Crystal & Symmetry & Theory & Remark & Energy of mixing from In3Se and Y3Se in the R-3m structure [meV/atom] \\
\hline
In₅Y₄Se₃ & C2/m, No. 12 & BLYP & doubtful: it includes the strain energy of another functional's geometry & -366.0 \\